First-principles data

Crystal & Symmetry & Case & Functional & Remark & Result \\
\hline
oxygen vacancy with incorporated hydrogen near the interface between amorphous Al2O3 and the amorphous In3GaZn2O8 beneath it & - & within non-crystalline In3GaZn2O8, 2.6 Å from interface no. 1 & hybrid DFT (HSE06) & one site in one model; the defect moves or rebonds away from this site; a lower structure may be missing; the passivant doesn't stay bonded at the defect; includes a wider rearrangement of the stack; its depth differs with its charge; not checked against measurements & binding energy of H relative to interstitial H at 5.3 Å into the amorphous In3GaZn2O8, positive for bound, EF at the a-In3GaZn2O8 VBM -0.04 eV; binding energy of H relative to interstitial H at 5.3 Å into the amorphous In3GaZn2O8, positive for bound, EF at the a-In3GaZn2O8 midgap -0.04 eV \\
C2H6* on the Si-terminated RhSi(011) surface (MnP structure type, axes b < a < c) & - & - & detailed balance with unit sticking on r²SCAN+rVV10//rev-vdW-DF2 & the same calculation in rev-vdW-DF2 missed its lab check on binding energies & log10 of the desorption rate constant in s⁻¹ at 200 °C 11.1; log10 of the desorption rate constant in s⁻¹ at 300 °C 11.5; log10 of the desorption rate constant in s⁻¹ at 400 °C 11.8 \\
a-InGaZnO (In:Ga:Zn = 3:1:1) & - & O atom (neighbours Zn at 1.91 Å (which has 4 O), Zn at 2.03 Å (5 O), In at 2.16 Å (6 O), Zn at 2.28 Å (5 O)), pristine structure from quench run 1, 1 eV line broadening, absolute energy scale set by the measured peak of ZnO & LAK with a full core hole on r²SCAN geometries & such values missed their lab check; a learned potential made the glass & O K-edge onset energy (σ = 0.25 Mb) 531.72 eV; center of mass of the O K-edge XAS spectrum between 528 and 548 eV 538.35 eV; photon energy of the 1st of 4 absorption maxima at the oxygen K edge 534.1 eV; O K-edge photoabsorption peak location (no. 2 of 4) 537.7 eV; O K-edge absorption peak energy (3rd of 4 peaks) 540.6 eV; O K-edge XAS peak position (4th of 4 peaks) 546.1 eV \\
T-phase (P42/nmc) ZrO2 (101) film with 5 layers of metal ions and vacuum on both sides & - & indexed with a = 3.6 Å, b = 3.6 Å, c = 5.2 Å, clean slab biaxially strained by -3% & r²SCAN+rVV10 & not checked against measurements & average bond length d_avg of surface O coordinated to 3 metal atoms 2.19 Å; average bond length d_avg of surface O coordinated to 4 metal atoms 2.19 Å \\
the reaction CH2* → CH* + H* on Ir(111) precovered with 5.8 I per nm² & - & 1.03 nm² cell & r²SCAN+rVV10//rev-vdW-DF2 & not checked against measurements; an adsorbed state may be short-lived & energy change of the surface reaction, each species adsorbed on its own -0.76 eV \\
bare TiN(100) & - & MoF6 adsorbed on a full inhibitor layer of pyridine (bound by pyridine → C5H4N* + ½ H2; 4.5 per nm²), less one molecule per cell,, 1.78 nm² cell, gas at 10 Pa & transition-state theory on optB88-vdW//r²SCAN+rVV10 & not checked against measurements; it binds more strongly between the inhibitors; its electronic state is in doubt; the adsorbed precursor is ionized, so this holds only at about one per cell; with estimated vibrations & lg θeq for molecular adsorption at 400 °C, with no reactions considered 0.0 \\
a-InGaZnO4 cooled at a rate of 270 × 10¹² K/s & - & O atom (bonded to 1 In, 1 Ga and 2 Zn; 3.61 Å from the defect) at an O vacancy holding one H (charge -1; as H on metal; the missing O was bonded to 1 In, 1 Ga and 2 Zn; nearest metals Ga at 1.9 Å, Zn at 2.4 Å, Zn at 2.5 Å, In at 2.9 Å and Ga at 3.4 Å) & HSE06 on r²SCAN geometries & such values missed their lab check; a learned potential made the glass; it may ionize in a larger cell; metals trap two of the electrons, and in HSE06 such forms are almost never as stable as charge +1 & NQCC C_Q for ¹⁷O -1.82 MHz \\
the reaction Al(CH2CHCH2)I* → AlI* + CH2CHCH2* on Al/Ni-terminated NiAl(110) & - & - & harmonic transition-state theory on RPBE//rev-vdW-DF2 & the saddle has no imaginary mode on a rigid slab & lg(k_fwd/s⁻¹) at 200 °C 5.6; lg(k_fwd/s⁻¹) at 300 °C 6.6; lg(k_fwd/s⁻¹) at 400 °C 7.4; base-10 logarithm of the per-site reverse rate constant in s⁻¹ at 300 °C and unit coverages 9.5 \\
CNH/W(110) adsorption system & - & - & r²SCAN+rVV10//rev-vdW-DF2 & the same calculation in rev-vdW-DF2 missed its lab check & ΔEf (vs. CH4(g), NH3(g), H2(g)) 0.32 eV \\
w-Al0.67Sc0.33N:La with La at 8.33% of cation sites & - & (0001) layer under equibiaxial strain of -1%, one Al28Sc16La4N48 special quasi-random cell, domain-wall-free polarity inversion through the h-BN-like layered structure & r²SCAN+rVV10 & - & anion switching displacement relative to the cations (mean) 1.128 Å; path-averaged Z* per anion -2.96 e \\
zinc-blende indium monophosphide & F-43m & F substituting for P, within the RTA at T = 300 K, neutral vacancy-interstitial-type complex with fluorine off-center, concentration 1x10^20 cm^-3 & HSE06 (partly with r²SCAN force constants) + T-matrix and Boltzmann transport & the same calculation in r2SCAN missed its lab check; rough, as an atom is too loosely held to be harmonic & phonon frequency at 50% thermal conductivity accumulation 0.73 THz; phonon MFP at 50% thermal conductivity accumulation 930 nm \\
polar orthorhombic HfO2 (space group Pca2_1) with 12.5% of the cations replaced by Ga and 12.5% by Ta & - & at zero stress, single quasirandom Hf24Ga4Ta4O64 supercell without domain walls, tensor axes: 1 long axis, 3 along P (P = 0 in fluorite) & r²SCAN+rVV10 & not checked against measurements; functionals disagree widely & e33 -1.84 C/m² \\